Simulation summary

Calculations on FeAlBP₃O₁₂ (No. 147) (temperature: 300) with HSE (remark: without scattering by spins) yield an average isotopically pure lattice thermal conductivity at 300 K (BTE, HSE06) of 5.62 W/(m·K).
Calculations on BeB₂CN₄ (No. 174) with HSE06+D3 yield an average isotopically pure lattice thermal conductivity at 300 K (BTE, HSE06) of 126.89 W/(m·K).
With HSE06+D3, we obtain for GePS (P2221) an average isotopically pure lattice thermal conductivity at 300 K (BTE, HSE06) of 8.44 W/(m·K).
With HSE06+D3, we obtain for WBSe3 (R3m) (temperature: 300) an average isotopically pure lattice thermal conductivity at 300 K (BTE, HSE06) of 93.18 W/(m·K), a proportion of heat-carrying phonon scattering due to 4-phonon interactions at 300 K (Peierls-Boltzmann equation, HSE06 hybrid functional) of 2.6 % and a phonon mean-free-path at a normalised accumulated thermal conductivity of 0.5 at 300 K (Peierls–Boltzmann equation, HSE06) of 169.1 nm.